Calculated properties

Within PBEsol, Cu<sub>3</sub>NiCo<sub>3</sub>(010) (Imm2) (5.2 Å thick) is found to have an electronic DOS in a window of about ±0.2 eV centered on the Fermi energy of 0.959 states/eV per atom, a degree of spin polarisation around E<sub>F</sub> of -60.89 % and a maximum local spin moment of 1.859 μ_B. Within r²SCAN, Ga<sub>3</sub>AlIn<sub>2</sub>N<sub>2</sub>As<sub>4</sub> (P1) (remark: doubtful: it includes the strain energy of another functional's geometry) is found to have a heat of formation of -0.32 eV per atom. Within r2SCAN+SOC, Ti5Sb (Cmmm) (remark: doubtful: it includes the strain energy of another functional's geometry) is found to have a heat of formation of -0.27 eV per atom. CuRh<sub>8</sub>(110) (I4/mmm) (5.6 Å thick) was studied in HSE06, where its electronic DOS in a window of about ±0.2 eV centered on the Fermi energy equals 0.696 states/eV per atom.